Computed values

Task: estimate the r2SCAN on r2SCAN+rVV10 geometries result for a surface Si atom (bonded to 2 Si and 4 Ti, and to Si of the adsorbate; 0.1 Å above the adsorbate-free surface's top heavy atom; one of 2 alike) beside intact adsorbed SiH3 on bare C54-TiSi2(001) (coverage 0.64 per nm²) (remark: the thin slab distorts; the surface is metastable, as it has a lower form).
Answer: ground-state QTAIM charge of Si -0.47 e and net Bader charge of the core-ionized silicon atom, core-hole charge included -1.26 e

Q: What does DFT-r2SCAN give for an Si atom dissolved interstitially in amorphous Zr41Si11N48 (starting positions at the largest voids, after relaxation, mean over sites) (remark: a learned potential made the glass)?
A: The net Bader charge on Si at the saddle point of the lowest-barrier jump is 0.17 e, the Bader atomic volume of Si at the saddle point of the lowest-barrier jump is 18.2 Å^3, the magnetic moment on Si at the transition state for the lowest-energy-barrier hop is 0 μB and the Si nearest-neighbor distance in the transition state of the easiest hop is 1.98 angstrom.

Task: estimate the r2SCAN on r2SCAN+rVV10 geometries result for a surface Si atom (bonded to 3 N, and to F of the adsorbate; 0.4 Å below the adsorbate-free surface's top heavy atom) beside intact adsorbed SF6 on bare (0001) face of beta-Si3N4 (adsorbate coverage of 0.67 per nm²) (remark: the surface is metastable, as it has a lower form; at best metastable, as a reacted form is lower).
Answer: ground-state QTAIM charge of Si 3.03 e and net Bader charge of the core-ionized silicon atom, core-hole charge included 2.93 e

Task: estimate the DFT-PBEsol result for cleavage through a sheet of Si on Fe sites in the (100) plane of elemental iron [Im-3m] (Si at the cleaved surface after relaxation, Si areal density 3.22 nm⁻², i.e. 1 per 4 in-plane primitive cells, uncharged cell, interlayer spacing 1.39 Å at the cut).
Answer: Bader charge on Si -0.10 e, shortest Si-Fe interatomic distance 2.367 angstrom, height of silicon relative to the outermost substrate atom -0.06 angstrom and magnetic moment on the Si atom 0.08 μB

Q: What does r2SCAN on r2SCAN+rVV10 geometries give for a surface Si atom (bonded to F and 3 Si, and to N of the adsorbate; 1.1 Å below the adsorbate-free surface's top heavy atom) beside intact adsorbed Sn(NMe2)4 on Si(100)-(2×1) with two F atoms per dimer, one at each end (adsorbate coverage of 0.85 per nm²) (remark: at best metastable, as a reacted form is lower)?
A: The ground-state QTAIM charge of Si is 1.36 e and the net Bader charge of the core-ionized silicon atom, core-hole charge included is 0.28 e.

Task: estimate the r2SCAN on r2SCAN+rVV10 geometries result for a Si atom (bonded to 4 O, and to O of the surface) of intact adsorbed Si(OEt)4 on pristine MgO (100) facet (adsorbate coverage of 0.71 per nm²).
Answer: ground-state QTAIM charge of Si 3.19 e, net Bader charge of the core-ionized silicon atom, core-hole charge included 3.28 e and gain in QTAIM electron population of the adsorbate due to the core hole (exaggerates the charge transfer) 0.24

Q: What does DFT-r2SCAN give for the vacancy-silicon pair (Va_O–Si_Hf) in hafnon (hafnium(IV) silicate) (charge -2, atom: Si with 3 O at 1.89 to 2.02 Å, part of the defect)?
A: The Si Bader charge q (ground state) is 1.71 e and the shift in the QTAIM atomic charge of Si from its value in the defect-free crystal is -1.48 e.

Q: What does DFT-r2SCAN give for the sulfur-boron pair (S_C–B_C) in 4H-carborundum (4H polytype, charge state -1, first C site: 4 Si neighbours at 1.88–1.90 Å, second C site: 4 Si neighbours at 1.89 Å)?
A: The atoms-in-molecules (AIM) charge of one silicon atom 3.6 Å from the defect's center is 2.00 e, the atoms-in-molecules (AIM) charge of one carbon atom 3.9 Å from the defect's center is -2.74 e, the 3-atom average of the C net atomic charge (Bader) at 4.1 Å from the defect center is -2.76 e, the atoms-in-molecules (AIM) charge of one carbon atom 4.5 Å from the defect's center is -2.81 e, the atoms-in-molecules (AIM) charge of one carbon atom 4.7 Å from the defect's center is -2.73 e and the atoms-in-molecules (AIM) charge of one carbon atom 5.6 Å from the defect's center is -2.73 e.

Q: What does r2SCAN on r2SCAN+rVV10 geometries give for a surface Si atom (bonded to 4 Ni and Si, and to O of the adsorbate; level with the adsorbate-free surface's top heavy atom) beside intact adsorbed SiMe3(OH) on clean NiSi(010) (Pnma setting, b the shortest axis) (adsorbate coverage of 0.89 per nm²) (remark: the thin slab distorts; the surface is metastable, as it has a lower form)?
A: The ground-state QTAIM charge of Si is 0.80 e and the net Bader charge of the core-ionized silicon atom, core-hole charge included is 0.10 e.

Q: What does r2SCAN on r2SCAN+rVV10 geometries give for a Si atom (in C6H15O3Si; bonded to 3 O, and to O of the surface) of reacted Si(OEt)4 (split into C6H15O3Si (on Hf and O) and C2H5O (on Hf)) on fluorinated m-HfO2(001) with 7.6 bridging F/nm² (adsorbate coverage of 0.95 per nm²) (remark: one of several forms of this termination; the surface is metastable, as it has a lower form; other products may be lower)?
A: The ground-state QTAIM charge of Si is 3.20 e, the net Bader charge of the core-ionized silicon atom, core-hole charge included is 3.41 e and the gain in QTAIM electron population of the adsorbate due to the core hole (exaggerates the charge transfer) is 0.26.

Task: estimate the DFT-r2SCAN result for vanadium-site silicon (Si_V) in divanadium nitride [P-31m].
Answer: Bader charge on Si 0.54 e, magnetic moment on the Si atom 0 μB, trace of the relaxation volume tensor -0.3 Å^3, shortest Si-N interatomic distance 2.05 angstrom and shortest Si-V interatomic distance 2.62 angstrom

Task: estimate the r2SCAN on r2SCAN+rVV10 geometries result for a surface Si atom (bonded to 3 Co and Si, and to Si of the adsorbate; level with the adsorbate-free surface's top heavy atom) beside reacted SiI4 (split into I2Si (on Co and Si) and 2 × I (on Co and Si)) on bare CoSi2(111), ending in a Si-Co-Si trilayer (coverage 0.91 per nm²) (remark: other products may be lower).
Answer: ground-state QTAIM charge of Si 0.57 e and net Bader charge of the core-ionized silicon atom, core-hole charge included -0.52 e